Computed values

Calculations on Mg3H2Cl4 [I4/mmm] with r2SCAN+D4 yield a theoretical smallest direct gap of 4.690 eV.
With PBEsol, we obtain for AuCuSn2 [Pnnm] a lowest optical phonon at the zone centre (negative if imaginary) of 29.21 cm⁻¹.